{"compound": "half-Heusler LiZnAs", "space_group": "F-43m", "system": "-2% biaxial strain in the (001) plane", "method": "TPSS", "calculated energy band gap [eV]": 0.84, "expt.": "unstrained LiZnAs (F-43m): band gap = 1.51 eV"}
{"compound": "MoH2", "space_group": "Fm-3m", "method": "PBEsol", "ρ [g/cm³]": 7.804, "mean nearest-neighbour (NN) spacing [Å]": 1.892, "lattice parameter a [Å]": 4.369, "mean distance between the molybdenum site and the 8 closest atoms [Å]": 1.892}